Computed values

r²SCAN gives MoSSe (P-6m2, no. 187) (-2.25% biaxial strain parallel to (0001), zero out-of-plane strain) a calculated minimum direct band gap of 1.294 eV. HSE06@PBE gives Cs2LiInCl6 (R-3m, no. 166) (-0.8% (0001) biaxial strain) a calculated minimum direct band gap of 4.742 eV.